PBE+D3(BJ) run on Zn₆HgBeS₈ [P3m1] finished: hole eff. mass (directional harmonic avg.) = 0.763 m₀
DFT-PBEsol run on SnZnSc₂O₆ [P-6m2] finished: mean atomic volume = 12 A^3/atom